Simulation summary

The (101) surface of Ti2Ge (space group I4/mcm) (7.8 Å film) was studied in DFT-r2SCAN, where its E_vac − EF equals 3.67 eV. Within MACE-MPA-0 (machine-learned potential), indium substituting for gold (5-fold site) in Sr₂Au₃AgGa₄ (space group C222) (substituted fraction x = 1/9) is found to have a substitution energy of 0.76 eV. GaAlNAs (space group P222₁) was studied in DFT-PBEsol, where its volume equals 16.0 Å3/atom. Within r2SCAN-L, ZrMo₃S₇Cl (space group P1) (two widely spaced dopants) (remark: doubtful: it includes the strain energy of another functional's geometry) is found to have a pair binding energy (negative = bound) of 1.619 eV.